Calculated properties

With PBEsol on HSE06 geometries, we obtain for the sulfur–tantalum complex (S(O)–Ta(Hf)) in baddeleyite-type hafnium oxide (charge 0, spin 1/2, on the O site with 3 Hf at a mean 2.08 Å, about C1 symmetry, nucleus: O with 2 Hf at 2.06 to 2.08 Å and 1 Ta at 2.10 Å, 2.1 Å from the atom with the most spin) a ¹⁷O isotropic hyperfine coupling constant of 2.62 MHz, an electron–nuclear dipolar coupling constant T for ¹⁷O (A∥ = A_iso + 2T) of -3.73 MHz and a Voronoi spin population of the atom of 0.048 electrons. Calculations on the reaction 29 NiSi(s) + Ni(EtCp)2(g) → 15 Ni2Si(s) + 14 SiC(s) + 9 H2(g) with r2SCAN+rVV10//rev-vdW-DF2 (remark: this method missed its lab check, putting depositions too far uphill) yield an electronic contribution to the reaction energy of -5.34 eV, a ΔrG at 200 °C, pi = 1 bar for every gas of -11.01 eV, a ΔrG at 300 °C, pi = 1 bar for every gas of -11.81 eV and a ΔrG at 400 °C, pi = 1 bar for every gas of -12.59 eV. With PBEsol ΔSCF on r2SCAN+rVV10 geometries, we obtain for a C atom (bonded to 3 H and C; one of 3 alike) of intact adsorbed tBuOH on bare Cu(111) surface (coverage 1.14 × 10¹⁴ cm⁻²) (remark: its lab check passed, but had no case like this; the hole is probably overscreened in this small cell) a C 1s binding energy (referenced to the Fermi level, calibrated to one measured line) of 284.78 eV. With r2SCAN-D4//ωB97X-D3(BJ), we obtain for the gas-phase ligand exchange TiH(CH3)Cp2 + SiH4 → TiH2Cp2 + SiH3CH3 (remark: not checked against measurements) a molar reaction enthalpy ΔrH at T = 298 K of -22.5 kJ/mol. With r2SCAN, we obtain for vanadium diffusion via vacancies in molybdenum monocarbide [P-6m2, #187] (substituting for Mo, as a complex with a vacant Mo site) a Bader charge on V at the saddle point of 1.49 e, a μ(V) at the transition state of 0 Bohr magnetons, a defect relaxation volume in the saddle-point configuration of -1.8 Å³ and a closest V-C contact in the saddle-point configuration of 2.15 angstrom. Calculations on thermal (plasma-free) ALD of Pt on Pt(111), Pt(CH2CHCH2)2 + O3 chemistry (doses: 10 Pa for 2 s then 100 Pa for 10 s, with 5 s purges) with a mean-field microkinetic model on r2SCAN+rVV10//rev-vdW-DF2 (worse than guessing on published processes) (remark: this model missed its lab check; the precursor already loosens a ligand as it lands; the model has no sink for the precursor's carbon, so any that stays limits growth; saturation is unsure, as dense layers rebuild the surface; unlimited, CVD-like growth from an endless supply of gas, with solid C favoured) yield a net Pt deposition per ALD cycle at 100 °C of 18 atoms/nm² and a net Pt deposition per ALD cycle at 200 °C of 5600 atoms/nm². Calculations on the etch step (*N)2SiCl2 + HCl(g) → (*N)SiCl3 + *NH (HCl breaking the Si-N back bond; once the site has reacted with 1 HCl; the site also has a dative bond to *NH2) on β-Si3N4(0001) with 6.0 Cl and 6.0 NH per nm² (1.50 nm² cell) with r2SCAN+rVV10 (remark: other bonds change too; the saddle covers only a later part of the step; charges from the smooth valence density) yield a Bader charge QB (reacting N, TS) of -2.19 e, a Bader charge QB (reacting Si, TS) of 2.92 e, a Bader charge QB (reacting Cl, TS) of -0.43 e and a Bader charge QB (reacting H, TS) of 0.37 e. With transition-state theory on HSE06-D3(BJ)//r2SCAN+rVV10 with a ωB97M-V cluster correction, we obtain for the etch step (*Si)2(*SiH)Si(NH2) + H2O(g) + H2O(g) → (*Si)2Si(NH2)(OH) + *SiH2 + H2O(g) (H2O breaking the Si-Si dimer bond, with a second H2O as the proton's relay) on Si(100)-(2×1), with one NH2 and one H on each dimer, and every NH2 on the same side of the row (1.18 nm² cell) (remark: r2SCAN+rVV10 missed its lab check on barriers; the saddle may be that of another motion) a log10 of the rate constant in s⁻¹ for passage from the adsorbed state through the TS at 25 °C of -15.7, a log10 of the rate constant in s⁻¹ for passage from the adsorbed state through the TS at 250 °C of -4.1 and a log10 of the rate constant in s⁻¹ for passage from the adsorbed state through the TS at 600 °C of 2.1. With r2SCAN, we obtain for a freestanding 0.47-nm-thick (110)-oriented thin film of tantalum carbide [Fm-3m, #225] (3-atomic-layer-thick film) (remark: magnetic here, unlike the bulk, perhaps spuriously) a Fermi-level DOS per atom of 0.403 states/(eV atom). With binary-encounter-Bethe (BEB) theory on G0W0 levels//ωB97X-D3(BJ), we obtain for gaseous Sn(hmds)(OH) (name: (bis(trimethylsilyl)amido)(hydroxo)tin) (remark: not checked against measurements) a 70 eV total electron ionisation (EI) cross-section of 35.1 Å², a 100 eV total electron ionisation (EI) cross-section of 33.6 Å², a 200 eV total electron ionisation (EI) cross-section of 26.0 Å², a 500 eV total electron ionisation (EI) cross-section of 14.9 Å² and a 1000 eV total electron ionisation (EI) cross-section of 8.96 Å². Calculations on N2H4 on Rh(111) precovered with C5HF6O2 (hfac) at 1.3 per nm² (1.57 nm² cell, hfac: hexafluoroacetylacetonate) with optB88-vdW//rev-vdW-DF2 (remark: the same calculation in rev-vdW-DF2 missed its lab check on clean surfaces) yield a chemisorption or physisorption energy (negative if bound) of -2.17 eV. With r2SCAN+rVV10, we obtain for perovskite KTaO3 with 1 Na for K in 8 formula units (stress-free, space group Pm-3m) (remark: not checked against measurements) a maximum deviation of oxygen from its ideal crystallographic position of 0.02 angstrom. Calculations on an anatase TiO2 supercell of 16 formula units with 1 Zn and 2 Sb substituting for Ti (most stable of the configurations tested, unstressed C2 structure, axes as in ideal anatase with a ≤ b, single-domain constant-strain values at 0 K) with r2SCAN+rVV10 with PBEsol's Born charges and ε∞ (remark: this method missed its lab check) yield an εr along b between E = −1 and +1 MV/cm of 44.8, a field-induced polarization at 1 MV/cm along the b axis, for the stiffer field polarity of 3.85 μC/cm2, an energy stored per unit volume in a 1 MV/cm field along the stiffer of the ±b directions of 1.91 J/cm³, an induced polarisation along the b axis at 1 MV/cm (softer polarity) of 3.90 μC/cm2 and an energy storage density at 1 MV/cm along b, in the softer direction of 1.95 J/cm³. Calculations on the elementary step CH3OH* ⟶ CH2OH* + H* on a Ru(10-15) surface precovered with 2,3-dimethylbutadiene at 1.2 nm⁻² (1.69 nm² cell, dmbd: 2,3-dimethylbutadiene) with harmonic transition-state theory on rev-vdW-DF2 (remark: this method missed its lab check on clean surfaces' barriers; any barrier to entering the layer is left out) yield a log10 of the unblocked reaction probability per gas-surface encounter at 300 °C (no blocking by the layer) of 0.0. With r2SCAN+rVV10, we obtain for the reaction C(CH3)3* → H* + CH2C(CH3)2(g) (β-hydride elimination; the group's β H atom goes to a surface P atom that is bonded to its site) at two bonded surface atoms (In-C(CH3)3 and bare P) on otherwise clean (110)-oriented InP surface (lateral cell area of 1.47 nm²) a H-P bond length of the newly formed bond in the product of 1.43 angstrom. Calculations on cobalt at the Σ5 [001](310) symmetrical tilt grain boundary in fcc iridium (replacing Ir, 1.07 solute atoms per nm²) with r2SCAN + Landauer transport (remark: this method missed its lab check on pure metals' clean boundaries; the solute hardly binds there; the solute's site lies off the boundary plane; what a magnetic solute adds depends strongly on the functional; the functionals differ on the solute's moment; may not be converged) yield a solute-induced increase in specific grain boundary resistance of 0.018 fΩ m², an areal resistance of 0.807 fΩ m², a mean reflection coefficient for electrons of 62.3 % and a Landauer conductance per unit area of 0.7713 ×10¹⁵ S/m². Calculations on an In atom (neighbours O at 2.10, 2.11 and 2.19 Å; nearest metal Ga at 3.35 Å; 2.1 Å from the defect) with the most spin in its sphere at an O vacancy holding one H (charge 0; as H on metal; the missing O was bonded to 2 In and 1 Zn; nearest metals In at 2.1 Å, Zn at 2.2 Å, In at 2.4 Å, Ga at 3.1 Å and Ga at 3.8 Å) in amorphous InGaZnO4 with a low mass density of 4.75 g cm⁻³ with r2SCAN (remark: not checked against measurements; a learned potential made the glass; it may ionize in a larger cell; this method's Ga and In couplings were 30 to 70% too small in two measured radicals; the isotropic part lacks core polarization; this form is never the stable one in HSE06) yield a ¹¹⁵In isotropic hyperfine coupling constant of 6863 MHz, a ¹¹⁵In A-tensor principal value (smallest by absolute value) of 6785 MHz, an A_mid(¹¹⁵In) (hyperfine principal value of intermediate magnitude) of 6788 MHz and a ¹¹⁵In A-tensor principal value (largest by absolute value) of 7017 MHz. Calculations on the Ge-Ge bond-breaking step in germanium etching by aqueous F⁻ (cluster model GeH2(GeH3)-GeH3) (etchant at 1 mol/L, no additional explicit waters, direct adduct-free path) with DLPNO-CCSD(T)/CBS//B3LYP-D4 plus ωB97M-V/SMD solvation (remark: this method missed its lab check; rough, as its top isn't a saddle; with so few waters the barrier may be far off; ωB97M-V's barriers for Ge and SiGe are far above those from measured etch rates) yield an activation free energy at 25 °C (largest rise from the reactants or any earlier minimum) of 63.7 kJ/mol and a per-bond log10 TST rate (rate in s⁻¹) for 1 M etchant at T = 25 °C of 1.6. With r2SCAN molecular dynamics, we obtain for the recoil ejection of OSiCl3 from the surface of α-quartz SiO2(0001) with 9.7 geminal silanols per nm², then modified (OH replaced by Cl: 9.7 per nm²) (kick along the outward normal to the group OSiCl3 as a whole, which has 1 O-Si bond to the surface and whose O lies 2.95 Å below the highest atom, 1.44 nm² cell at 0 K) (remark: not checked against measurements) an est. post-escape outward K.E. of OSiCl3 (recoil energy 21.11 eV) of 3.66 eV, an est. post-escape outward K.E. of OCl3Si (recoil energy 22.3 eV) of 6.34 eV, an est. post-escape outward K.E. of OSiCl3 (recoil energy 24.88 eV) of 10.46 eV and an est. post-escape outward K.E. of OSiCl3 (recoil energy 30.97 eV) of 18.92 eV. With collision-limit rate theory on r2SCAN-D4//ωB97X-D3(BJ), we obtain for the gas-phase ligand exchange HfH3F + BH3 → HfH4 + BH2F (remark: not checked against measurements; no saddle was found, and the real rate may be far lower; the pair may be trapped as a complex) a log10 rate constant (upper bound, cm3 molecule-1 s-1, 100 °C, high-P limit) of -24.6, a log10 rate constant (upper bound, cm3 molecule-1 s-1, 200 °C, high-P limit) of -21.3, a log10 rate constant (upper bound, cm3 molecule-1 s-1, 300 °C, high-P limit) of -19.2 and a log10 rate constant (upper bound, cm3 molecule-1 s-1, 400 °C, high-P limit) of -17.7. With RPBE//r2SCAN+rVV10, we obtain for the removal of one surface atom as ZrO2(g) on initially bare ZrN(100), after replacing 7.2 N per nm² by 2 O each (A = 0.84 nm² per surface cell) (remark: not checked against measurements; a rebuilt layer, which a real surface needn't reach; an upper bound) a minimum removal energy over the sites sampled, any ligands coming from the surface of 6.46 eV. With r2SCAN, we obtain for a Ga atom (neighbours O at 1.80, 1.83 and 1.91 Å; H at 1.68 Å; nearest metal Ga at 2.71 Å; 1.68 Å from the defect) at an O vacancy holding one H (charge +1; as H on metal; the missing O was bonded to 3 Ga; nearest metals Ga at 1.6 Å, Ga at 2.2 Å, Ga at 2.7 Å, Zn at 3.2 Å and Ga at 3.5 Å) in amorphous gallium zinc oxide with an atomic Ga:Zn ratio of 2:1 (remark: such values missed their lab check; a learned potential made the glass; the sign means little, as η is near 1) a ⁷¹Ga quadrupolar coupling constant C_Q of -17.8 MHz and a quadrupolar asymmetry parameter ηQ of 0.96. With PBEsol, we obtain for interstitial nitrogen (N(i)) in cubic zinc sulfide (at the energy minimum of the migration path) (remark: a rival form or path lies close; not checked against measurements) a relaxation volume (charge state -1, electron reservoir at the VBM) of 10.5 Å³ and an Ω_rel for q = -1 with EF at the conduction-band minimum of 1.8 Å³. Calculations on a Ga atom (bonded to 4 O at 1.82 to 1.88 Å) (the higher in coupling of 2 such) in amorphous Ga-Zn oxide (Ga:Zn = 5:1) (defect-free, quenched sample 3) with LAK on r2SCAN geometries (remark: such values missed their lab check; a learned potential made the glass) yield a ⁷¹Ga quadrupolar coupling constant C_Q of 16.8 MHz.